Computed values

Q: What does HSE06 with spin–orbit coupling give for electrons in PtSeS (space group P3m1)?
A: The thermoelectric power at 300 K and a carrier density of 1e+18 cm⁻³ is -520 μV K⁻¹, the thermoelectric power at 300 K and a carrier density of 1e+19 cm⁻³ is -326 μV K⁻¹, the thermoelectric power at 300 K and a carrier density of 1e+20 cm⁻³ is -160 μV K⁻¹ and the thermoelectric power at 300 K and a carrier density of 1e+21 cm⁻³ is -82 μV K⁻¹.

Task: estimate the r2SCAN with spin–orbit coupling result for holes in SrLaCuTe2S (space group Cmcm) (remark: The undoped crystal's own electrons and holes change the coefficient by 10 μV/K or more up to 10¹⁸ per cm³ at 900 K, and the second set's often at heavier doping and lower temperature too. Those values hang on the gap, and on giving electrons and holes the same relaxation time. r2SCAN usually makes a gap too narrow. HSE06 gives these bands a gap of 1.07 eV).
Answer: thermoelectric power at 300 K and a carrier density of 1e+18 cm⁻³ 458 μV K⁻¹, thermoelectric power at 300 K and a carrier density of 1e+19 cm⁻³ 271 μV K⁻¹, thermoelectric power at 300 K and a carrier density of 1e+20 cm⁻³ 136 μV K⁻¹ and thermoelectric power at 300 K and a carrier density of 1e+21 cm⁻³ 43 μV K⁻¹

Q: What does HSE06 with spin–orbit coupling give for electrons in orthorhombic Al1 K2 Li1 P2 (space group Ibam)?
A: The thermoelectric power at 300 K and a carrier density of 1e+18 cm⁻³ is -475 μV K⁻¹, the thermoelectric power at 300 K and a carrier density of 1e+19 cm⁻³ is -281 μV K⁻¹, the thermoelectric power at 300 K and a carrier density of 1e+20 cm⁻³ is -116 μV K⁻¹ and the thermoelectric power at 300 K and a carrier density of 1e+21 cm⁻³ is -57 μV K⁻¹.

Task: estimate the HSE06 with spin–orbit coupling result for electrons in monoclinic Hf2 Mg3 N6 Zr1 (space group C2/m).
Answer: thermoelectric power at 300 K and a carrier density of 1e+18 cm⁻³ -486 μV K⁻¹, thermoelectric power at 300 K and a carrier density of 1e+19 cm⁻³ -290 μV K⁻¹, thermoelectric power at 300 K and a carrier density of 1e+20 cm⁻³ -118 μV K⁻¹ and thermoelectric power at 300 K and a carrier density of 1e+21 cm⁻³ -30 μV K⁻¹

Q: What does HSE06 with spin–orbit coupling give for holes in Ba2Ca2Sb2O (space group I4/mmm)?
A: The thermoelectric power at 300 K and a carrier density of 1e+18 cm⁻³ is 361 μV K⁻¹, the thermoelectric power at 300 K and a carrier density of 1e+19 cm⁻³ is 177 μV K⁻¹ and the thermoelectric power at 300 K and a carrier density of 1e+20 cm⁻³ is 52 μV K⁻¹.

Task: estimate the HSE06 with spin–orbit coupling result for electrons in orthorhombic Bi3 O16 V4 Y1 (space group C222).
Answer: thermoelectric power at 300 K and a carrier density of 1e+18 cm⁻³ -675 μV K⁻¹, thermoelectric power at 300 K and a carrier density of 1e+19 cm⁻³ -477 μV K⁻¹, thermoelectric power at 300 K and a carrier density of 1e+20 cm⁻³ -280 μV K⁻¹ and thermoelectric power at 300 K and a carrier density of 1e+21 cm⁻³ -89 μV K⁻¹

Q: What does HSE06 with spin–orbit coupling give for electrons in monoclinic Bi1 F1 O3 S1 (space group P21/m)?
A: The thermoelectric power at 300 K and a carrier density of 1e+18 cm⁻³ is -584 μV K⁻¹, the thermoelectric power at 300 K and a carrier density of 1e+19 cm⁻³ is -386 μV K⁻¹, the thermoelectric power at 300 K and a carrier density of 1e+20 cm⁻³ is -193 μV K⁻¹ and the thermoelectric power at 300 K and a carrier density of 1e+21 cm⁻³ is -63 μV K⁻¹.

Task: estimate the HSE06 with spin–orbit coupling result for holes in BiGaTeO6 (space group P312).
Answer: thermoelectric power at 300 K and a carrier density of 1e+18 cm⁻³ 478 μV K⁻¹, thermoelectric power at 300 K and a carrier density of 1e+19 cm⁻³ 284 μV K⁻¹, thermoelectric power at 300 K and a carrier density of 1e+20 cm⁻³ 118 μV K⁻¹ and thermoelectric power at 300 K and a carrier density of 1e+21 cm⁻³ 40 μV K⁻¹

Q: What does r2SCAN with spin–orbit coupling give for holes in double perovskite Ca2MgTeO6 (remark: The holes are so heavy that they may hop rather than move in bands, which the calculation assumes)?
A: The thermoelectric power at 300 K and a carrier density of 1e+18 cm⁻³ is 766 μV K⁻¹, the thermoelectric power at 300 K and a carrier density of 1e+19 cm⁻³ is 567 μV K⁻¹, the thermoelectric power at 300 K and a carrier density of 1e+20 cm⁻³ is 370 μV K⁻¹ and the thermoelectric power at 300 K and a carrier density of 1e+21 cm⁻³ is 179 μV K⁻¹.

Q: What does r2SCAN with spin–orbit coupling give for holes in InAsO3 (space group R3m)?
A: The thermoelectric power at 300 K and a carrier density of 1e+18 cm⁻³ is 641 μV K⁻¹, the thermoelectric power at 300 K and a carrier density of 1e+19 cm⁻³ is 444 μV K⁻¹, the thermoelectric power at 300 K and a carrier density of 1e+20 cm⁻³ is 259 μV K⁻¹ and the thermoelectric power at 300 K and a carrier density of 1e+21 cm⁻³ is 144 μV K⁻¹.

Q: What does r2SCAN with spin–orbit coupling give for holes in CaSeO4 (space group I41/a) (remark: The holes are so heavy that they may hop rather than move in bands, which the calculation assumes)?
A: The thermoelectric power at 300 K and a carrier density of 1e+18 cm⁻³ is 820 μV K⁻¹, the thermoelectric power at 300 K and a carrier density of 1e+19 cm⁻³ is 622 μV K⁻¹, the thermoelectric power at 300 K and a carrier density of 1e+20 cm⁻³ is 424 μV K⁻¹ and the thermoelectric power at 300 K and a carrier density of 1e+21 cm⁻³ is 225 μV K⁻¹.

Task: estimate the r2SCAN with spin–orbit coupling result for electrons in orthorhombic Ge3 Pt2 (space group Pnma) (remark: The undoped crystal's own electrons and holes change the coefficient by 10 μV/K or more up to 10²¹ per cm³ at 300 K, up to 10²¹ at 600 K and up to 10²¹ at 900 K, and the second set's often at heavier doping and lower temperature too. Those values hang on the overlap, and on giving electrons and holes the same relaxation time).
Answer: thermoelectric power at 300 K and a carrier density of 1e+18 cm⁻³ -3 μV K⁻¹, thermoelectric power at 300 K and a carrier density of 1e+19 cm⁻³ -3 μV K⁻¹, thermoelectric power at 300 K and a carrier density of 1e+20 cm⁻³ -3 μV K⁻¹ and thermoelectric power at 300 K and a carrier density of 1e+21 cm⁻³ -3 μV K⁻¹